Li3SmY2Se6 in C2/m; DFT (r2SCAN) (remark: 4f levels left out); calculated band gap: 1.92 eV
rhombohedral Ba<sub>2</sub>Pt<sub>3</sub>O<sub>8</sub> in R-3m; hybrid DFT (HSE06); calculated band gap: 1.96 eV